First-principles data

We ran r2SCAN+rVV10 on hexagonal TbRh3B2 (P6/mmm, no. 191) and found that its highest plasma frequency is 7.55 eV and its ratio of the highest to the middle plasma frequency is 2.5.
We ran r2SCAN+rVV10 on orthorhombic Au2PbP2 (Cmcm, no. 63) and found that its highest plasma frequency is 5.52 eV and its ratio of the highest to the middle plasma frequency is 1.1.
We ran r2SCAN+rVV10 on Sr3Ge2P2 (P21/m) and found that its highest plasma frequency is 3.32 eV and its ratio of the highest to the middle plasma frequency is 6.9.
We ran r2SCAN+rVV10 on rhombohedral PbRe2O6 (R-3m, no. 166) and found that its highest plasma frequency is 4.90 eV and its ratio of the highest to the middle plasma frequency is 5.3.
We ran r2SCAN+rVV10 on Er15Ga2Si14 (Imm2) and found that its highest plasma frequency is 5.20 eV and its ratio of the highest to the middle plasma frequency is 2.8.
When orthorhombic Tb3ZrS6 (Pnnm, no. 58) is calculated with r2SCAN+rVV10, the highest plasma frequency is 3.08 eV and the ratio of the highest to the middle plasma frequency is 3.3.